Ca3GeN3 (R-3, no. 148) | DFT (r2SCAN) | electrons' distance to the next band at their edge 2.29 eV | holes' least distance to the next band, among the states near their edge 0.90 eV | hole mass in the lightest direction 0.70 mₑ | hole mass in the heaviest direction 3.35 mₑ | distance from the holes' edge to the other spin's 0.00 eV | holes' distance to the next band at their edge 1.09 eV
CaMg2N2 (P-3m1, no. 164) | the study of doping limits (r2SCAN, against HSE06's band edges) | p-type doping limit above the valence-band top 0.20 eV | n-type doping limit below the conduction-band bottom 0.33 eV | lower doping limit 0.20 eV
NaAlTe2(110) surface (I4/mcm, no. 140) | band alignment in G0W0 (on r2SCAN's bands) (remark: edges about 1.7 eV deeper on a face of like energy) | electron affinity by G0W0 2.34 eV | margin for making hydrogen at pH 7 by G0W0 1.69 eV | margin for making oxygen at pH 7 by G0W0 -0.28 eV | limiting margin for splitting neutral water by G0W0 at the most stable face -0.28 eV
Ca2Pd2Cd (Immm, no. 71) | DFT (r2SCAN) | shear modulus 25 GPa | Young's modulus 66 GPa
NaCaLuF6 (P3) | DFT (r2SCAN) | net moment 0.00 μB/atom
eta-Nb3Fe3N(100) surface | r2SCAN+rVV10 | surface energy 3.22 J/m2
Zn23Be9O32 (P-4, no. 81), spin-paired calculation | hybrid DFT (HSE06) | volume 10.2 Å³/atom
BaNb2O6 (Pmma, no. 51) | hybrid DFT (HSE06) | complexity factor of the electrons in HSE06 5.2 | electron mass in HSE06, in the lightest direction 0.30 mₑ | electron mass in HSE06, in the heaviest direction 22.74 mₑ | least vertical distance from the electrons' band to the next, near its edge, in HSE06 0.00 eV | assured complexity factor of the electrons in HSE06 5.2 | assured density-of-states mass of the electrons in HSE06 1.97 mₑ
Sr2AuSb (Fm-3m) | hybrid DFT (HSE06) | calculated band gap 0.88 eV
Sr3Hg2Tl(010) surface (Cmmm, no. 65) | RPBE | adsorption energy of whole NH3 in RPBE -0.50 eV
AlAsO3 (Pnma, no. 62) | hybrid DFT (HSE06) | energy of formation -1.91 eV/atom
Na3InO3 (P21/c, no. 14) | DFT (r2SCAN) | volume 14.9 Å³/atom